Simulation summary

[r2SCAN] indium oxyhydroxide (InO(OH)) [Pmn21, no. 31]: energy of formation = -1.6 eV/atom
[r2SCAN] Mo2Tc3Ag3Zn4 [P4/mmm]: energy of formation = 0.1 eV/atom
[derived from a calculation of effective masses (r2SCAN on HSE06+D3's structure, without spin-orbit coupling)] copper(I) iodide (CuI) [C2/m, no. 12]: mean hole mass within the layers in r2SCAN = 0.62 mₑ
[r2SCAN+D4] Te2SeO7 [Pmn21]: energy of formation = -0.9 eV/atom
[r2SCAN+rVV10] Mo3O9·H2O [Cm, no. 8]: density = 4.20 g/cm³, energy above competing phases = 6 meV/atom, cohesive energy = 5.30 eV/atom
[derived from HSE06 and from r2SCAN's bands with HSE06's correction to the gap (with spin-orbit coupling)] BrClRb [I4/mmm, no. 139]: calculated band gap with spin-orbit coupling = 3.21 eV
[r2SCAN] silver cadmium iodide (Ag2CdI4) [I-4, no. 82]: density = 5.19 g/cm³, energy above competing phases = -1 meV/atom, cohesive energy = 2.18 eV/atom
[r2SCAN+rVV10] Cu3Li2Si [R-3m, no. 166]: density = 4.93 g/cm³, energy above competing phases = 5 meV/atom, cohesive energy = 3.59 eV/atom, states at Fermi level = 0.36 per eV per atom
[r2SCAN+rVV10] Na8PdBi7Sb2 [P4/mmm]: least plasma energy over polarisations = 1.30 eV, share of sunlight that a flat surface absorbs = 31 %, plasmonic quality −ε1/ε2 at 633 nm = 1.89, reflectance at 633 nm = 65 %, transmittance of daylight through a film 10 nm thick = 57 %, contrast of the reflectance between polarisations at 633 nm = 65 points
[r2SCAN] H12LiPd3Sr4 [P4/mmm, no. 123]: volume = 11 Å³/atom
[r2SCAN] CuPdSe5Tl [P21/m, no. 11]: volume = 25 Å³/atom
[r2SCAN] B4BeNi4 [C2/c, no. 15]: bulk modulus = 249 GPa